Computed values

Task: estimate the r2SCAN result for the Ag-Au-Sn compound AgAu4Sn (C2/m, monoclinic).
Answer: formation energy 0.0 eV atom⁻¹